formula; symmetry; case; functional; remark; electron effective mass [electron masses]; observed
MgGe5O6; P4mm; at 3 GPa; rev-vdW-DF2; -; 0.41; -
LaSF; P4/nmm; -0.5% biaxial strain in the (001) plane; GGA-PBEsol; -; 0.44; -
CdLuCsSe3; Cmcm; -; SCAN; doubtful; 0.25; -
wurtzite GaP; P63mc; +3.38% shear strain between [1-100] and [11-20]; r²SCAN; -; 0.33; unstrained GaP (zincblende, F-43m): electron mass 0.34 m_e